We ran SevenNet-l3i5 (machine-learned potential) on Ni$_{5}$AsTeSe (Cmcm) (remark: doubtful: it includes the strain energy of another functional's geometry) and found that its energy of mixing from Ni5AsTe2 and Ni5AsSe2 in the I4/mmm structure is -3.422 meV/atom.